monoclinic InTi₅S₈ (C2/m, no. 12)
functional: r2SCAN
g(EF): 0.41 per eV per atom

HfVSb (I4/mmm)
functional: r2SCAN
g(EF): 0.49 per eV per atom

tetragonal TiPd₁₂Au₃ (P4/mmm, no. 123)
functional: r2SCAN
g(EF): 0.99 per eV per atom

orthorhombic LaAgIn₆ (Cmmm, no. 65)
functional: r2SCAN
g(EF): 0.46 per eV per atom

Pt3Cu6Au (P21/m)
functional: r2SCAN
g(EF): 0.34 per eV per atom

Ba5Ga2Al3Pb (P-6m2)
functional: r2SCAN
g(EF): 0.24 per eV per atom

tetragonal Ba₂NiAsN (P4/mmm, no. 123)
functional: r2SCAN
g(EF): 0.32 per eV per atom

monoclinic AgF (P2₁/m, no. 11)
functional: r2SCAN
g(EF): 0.033 per eV per atom

K2Ta3WO12 (R-3m)
functional: r2SCAN
g(EF): 0.38 per eV per atom

Cs2VI5Cl (Cm)
functional: r²SCAN+U+rVV10
g(EF): 0.31 per eV per atom

tetragonal ScTiAl₂ (P4/mmm, no. 123)
functional: r2SCAN
g(EF): 0.47 per eV per atom

orthorhombic Ni₁₄RhGe (Amm2, no. 38)
functional: r2SCAN
g(EF): 1.09 per eV per atom